Simulation summary

layered hexagonal phase of AlN containing magnesium at 16.7% and tantalum at 8.33% of the cation sites, constrained to stay flat, film constrained in plane to the (0001) net of the wurtzite phase, equibiaxial strain 0%, alloy modeled by one Al36Mg8Ta4N48 SQS by r2SCAN+rVV10 -> effective coordination number of aluminum 3.6, mean bond length around Al 1.840 angstrom, effective coordination number of magnesium 4.1, mean bond length around Mg 1.978 angstrom, effective coordination number of tantalum 4.1, mean bond length around Ta 1.944 angstrom
cyclo[CH2CH2CH2CHCH]* → cyclo[CH2CH2CHCHCH]* + H* on Mo(110) by r2SCAN+rVV10//rev-vdW-DF2 (remark: the same calculation in rev-vdW-DF2 missed its lab check) -> activation energy from the adsorbed reactant 0.33 eV, E_TS − E(gas-phase reactant) -1.76 eV
gas-phase reaction [SrMe2]2 → 2 SrMe2 by a collision-limit estimate on PBE0-D3(BJ) (remark: not checked against measurements) -> log₁₀ of the upper-bound high-pressure-limit rate coefficient in s⁻¹ at 200 °C -5.3, log₁₀ of the upper-bound high-pressure-limit rate coefficient in s⁻¹ at 300 °C -1.2, log₁₀ of the upper-bound high-pressure-limit rate coefficient in s⁻¹ at 400 °C 1.7
decomposition of surface-bound SiH2 to surface-bound SiH and hydrogen adatom on Cu(111) by r2SCAN+rVV10//rev-vdW-DF2 (remark: not checked against measurements) -> ΔE_rxn (species adsorbed separately) -0.07 eV
fluorinated w-ZnO(10-10) (11.9 F/nm²), ligand transfer F* + NbCl5 → Cl* + NbFCl4, which hands Cl to a top Zn atom (originally bonded to 4 F and 1 O), surface unit cell of 1.34 nm² by ωB97M-V//r2SCAN+rVV10 (remark: not checked against measurements; the surface is metastable, as it has a lower form) -> energy of the separated products relative to the separated reactants -0.81 eV, energy of the adsorbed products relative to the separated reactants, before desorption -1.98 eV, desorption energy of the volatile product 1.17 eV
fluorinated anatase TiO2(001), with 4.7 terminal F per nm², etch step *TiF + *O + HF(g) + H2O(g) → *TiF-F + *O-H + H2O(g) (HF splitting its H-F bond over TiF and O, with H2O as the proton's relay), 1.28 nm² cell by ωB97M-V//r2SCAN+rVV10 (remark: not checked against measurements; a barrierless path may exist; a higher saddle may lie on the way; the saddle covers only a later part of the step) -> activation energy from the initial state 0.03 eV, E_TS − E_separated reactants -1.21 eV, max_(i<j) (E_j − E_i) along the reaction path, including desorption 0.68 eV
amorphous 5:1:3 indium-gallium-zinc oxide, O atom (bonded to 2 Ga and 2 Zn; 3.93 Å from the defect) at an O vacancy (charge 0; the missing O was bonded to 1 Ga and 2 Zn; nearest metals Ga at 1.6 Å, Zn at 1.7 Å, Zn at 1.8 Å, In at 3.0 Å and Ga at 3.4 Å) by LAK on r2SCAN geometries (remark: such values missed their lab check; a learned potential made the glass) -> C_Q(¹⁷O) 3.08 MHz
wurtzite AlN:Hf with 6.25% cation-site substitution and 2.08% of cation sites vacant for charge compensation, (0001) layer biaxially strained by -3%, one Al44Hf3N48 quasirandom cell, no configurational averaging by DFT-PBEsol (remark: the same calculation in r2SCAN+rVV10 missed its lab check) -> k_t² 3.7 %
diamond cubic Si, rhenium interstitial, charge 0, spin 1/2, about D2 symmetry, nucleus: Re with 10 Si at 2.45 to 2.73 Å, part of the defect and with the most spin by r2SCAN on HSE06 geometries (remark: transition-metal guests' couplings missed their lab check; sensitive to the k-mesh; the orbital term is left out, and may be large) -> isotropic ¹⁸⁷Re hyperfine coupling a 26.7 MHz, axial ¹⁸⁷Re hyperfine coupling b (A∥ = a + 2b) -43.0 MHz
aqueous conversion of [Ni(SO4)(H2O)5] (octahedral, triplet, ligand bound by 1 sulfuryl O) to [Ni(SO4)(H2O)4] (octahedral, triplet, ligand bound by 2 sulfuryl O), balanced by liquid water; ligand, in any protonation state: sulfate by ωB97M-V/SMD//B3LYP-D4 with no outer waters (remark: not checked against measurements) -> change in standard Gibbs free energy at 25 °C 12.0 kJ mol⁻¹
a single Rh adatom on bare RuAl(110) by RPBE (remark: the same calculation in r2SCAN+rVV10 missed its lab check on metal adatoms) -> adsorption energy referenced to the isolated gas-phase atom (negative if bound) -4.353 eV
bare α-Al2O3(0001), ordered monolayer of the phosphonic acid C6H7O3P (R-PO(OH)2 → RPO3H* + H*, R = phenyl, H* on a surface anion) by rev-vdW-DF2 (remark: not checked against measurements; a small difference, which magnifies errors; at one density or more, protons moved, so the layer isn't quite the equation's product; at one density or more, includes a rearrangement of the surface) -> ΔE per added molecule (2.56 → 3.41 molecules/nm², ΔE < 0 favorable) -1.9 eV, ΔE per added molecule (3.41 → 5.11 molecules/nm², ΔE < 0 favorable) -3.3 eV
amorphous Si3N4 with surface densities of 4.3 NH2 and 4.3 NH per nm², reaction Ru(C6H6)(chd) → Ru(C6H6)* + chd (Ru(C6H6)(chd) = (benzene)(1,3-cyclohexadiene)ruthenium) at a full inhibitor layer of acetic acid (bound by AcOH + NH2* → C2H3O2* + NH3; 4.3 per nm²), A = 1.16 nm², P = 10 Pa by transition-state theory on r2SCAN+rVV10 (remark: not checked against measurements; from a constrained structure, not a true saddle; its edge-sharing tetrahedra may be unusually reactive; one patch of a glass that a learned potential made; the constraint may raise the top; the slab has a lower form; the true top may be higher; with estimated vibrations) -> log10 of the prefactor of the reaction from the adsorbed state in s⁻¹ at 250 °C 13.3, log10 of the rate constant from the adsorbed state in s⁻¹ at 250 °C -23.5
4H-SiC, complex of silicon-site boron and silicon-site boron, 4H polytype, charge 0, on the Si site with 4 C at 1.89 to 1.90 Å, atom: B with 3 C at 1.63 to 1.64 Å, part of the defect by DFT-r2SCAN -> ground-state q_Bader(B) 1.78 e
the reaction CoH(PF3)* → Co(PF3)* + H* on Si-terminated CoSi2(111) by rev-vdW-DF2 (remark: this method puts whole depositions too far uphill) -> ΔE_rxn (species adsorbed separately) -0.20 eV
the reaction Ta(CO)3* → Ta(CO)2* + CO* on Si-terminated TaSi2(10-12) by optB88-vdW//rev-vdW-DF2 (remark: this method puts whole depositions too far uphill) -> ΔE_rxn (species adsorbed separately) 0.06 eV